AgCu3O2 (R-3m, #166), at p = 4 GPa
functional: DFT-PBEsol
a: 5.499 Å
calculated density: 6.918 g/cm3
average nearest-neighbor distance: 1.872 Å
minimum first-shell coordination distance d_min of Ag: 2.144 Å
longest Ag bond length in the first coordination shell: 2.144 Å
(V − V_0)/V_0: -3.995 %

NiNb2O6 (P42/mnm)
functional: DFT-PBEsol
net spin moment: 0.22 Bohr magnetons per atom

Gd3Ag4Si6 (I4/mmm, #139)
functional: PBE+U
formation enthalpy: -0.29 eV per atom

CdHg2Te3 (P3m1, #156)
functional: DFT-r2SCAN
average volume per atom: 35.4 Å³ per atom